DFT results

Crystal & Symmetry & Case & Theory & Median free path (heat carriers) [nm] & Median speed (heat carriers) [km/s] & Median lifetime (heat carriers) [ps] \\
\hline
CaSn(BO$_3$)$_2$ & R-3, No. 148 & at 300 kelvin & DFT (r2SCAN) & 54 & 3.5 & 12 \\
Ti8CN7 & Fm-3m & at 600 K & DFT (r2SCAN) & 92 & 5.6 & 12 \\
gasparite-(La) (lanthanum orthoarsenate) & - & at 600 kelvin & DFT (r2SCAN) & 5.7 & 2.4 & 2.2 \\
Cu$_2$HfTeSeS & C2/m, No. 12 & at 300 kelvin & DFT (r2SCAN) & 59 & 1.8 & 27 \\
Mn$_5$Ge$_2$ & Ibam, No. 72 & at 600 kelvin & DFT (r2SCAN) & 4.8 & 2.3 & 1.9 \\
Al(SeO4)F & C2/c & at 600 K & DFT (r2SCAN) & 4.5 & 3.1 & 1.6 \\
ZnBe3Te4 & P-43m & at 600 K & DFT (r2SCAN) & 57 & 2.2 & 21 \\
Sc$_3$In$_3$HfSe$_8$ & R-3m, No. 166 & at 300 kelvin & r²SCAN+rVV10 & 3.8 & 1.8 & 2.8 \\